Computed values

Compound; System; Functional; Remark; Result
hydrolysis of the Ge–O bond in the GeO2 cluster model Ge(OH)3-OGe(OH)3 by H2O in aqueous solution; pure water, 6 explicit water molecules added, via the associative pathway; ωB97M-V/SMD//B3LYP-D4; this method missed its lab check; "electronic energy of adduct INT3 minus the sum of the electronic energies of the isolated reactants -53.3 kJ/mol; TS4 electronic energy relative to infinitely separated reactants (Ge-O bond scission) -53.3 kJ/mol; electronic energy of the post-reactive complex measured from the reactants at infinite separation -64.9 kJ/mol"
the aqueous cleavage of the Zr-O bond of Zr(OH)3-OSi(OH)3 (a cluster model of a silicate of Zr) by H2O2 (keeping its O-O bond); 3 further explicit waters, etchant at 1 mol/L, a path on which the metal first binds the new group; ωB97M-V/SMD//B3LYP-D4; "this method missed its lab check; includes the metal's uptake of water; the metal may hold too few waters; forms with a further bridge, which can be much lower, were left out"; "third-intermediate electronic energy relative to separated reactants, before bond cleavage with a new non-water group on the metal centre -142.7 kJ/mol; ΔE_elec(TS4), 2 H transfers, referenced to separated reactants -83.4 kJ/mol; electronic energy of the fourth intermediate relative to the separated reactants (with the bond whole and a new group other than water on the metal) -103.6 kJ/mol; electronic energy of TS5 (Zr–O bond cleavage) relative to the separated reactants -88.9 kJ/mol"
aqueous reaction of H3PO4 with Si(NH2)2F–NHSiH3 (a molecular model of silicon nitride) to cleave the Si–N linkage; extra explicit waters: 6, etchant: 1 M, mechanism: associative; ωB97M-V/SMD//B3LYP-D4; this method missed its lab check; "electronic energy of adduct INT3 minus the sum of the electronic energies of the isolated reactants -145.1 kJ/mol; electronic energy of the fourth saddle point (hydrogen transfer) measured from the separated-reactant limit -133.4 kJ/mol; ΔE(INT4, adduct) vs. separated reactants -159.8 kJ/mol; fifth transition-state electronic energy relative to separated reactants (H-transfer step) -159.9 kJ/mol; electronic energy of INT5 (adduct) relative to the isolated reactants -197.1 kJ/mol; electronic energy of transition state 6 with respect to the isolated reactants, Si-N cleavage -154.4 kJ/mol"
Sc-O bond breaking by aqueous H2O2 in the Sc(OH)2(H2O)-OSi(OH)3 cluster model of Sc silicate without splitting the etchant's O-O bond; 3 additional explicit water molecules, 1 M etchant, pathway in which the metal first binds the incoming group; ωB97M-V/SMD//B3LYP-D4; "this method missed its lab check; includes the metal's uptake of water; the metal may hold too few waters; forms with a further bridge, which can be much lower, were left out"; "third-intermediate electronic energy relative to separated reactants, before bond cleavage with a new non-water group on the metal centre -105.4 kJ/mol; TS4 electronic energy relative to infinitely separated reactants (Sc-O bond scission) -93.6 kJ/mol; electronic energy of the post-reactive complex measured from the reactants at infinite separation -115.2 kJ/mol"